crystal, symmetry, system, method, enthalpy of formation [eV per atom]
Gd0.75La1.25Sn2O7, Fd-3m, disordered solid solution, r2SCAN meta-GGA, -2.81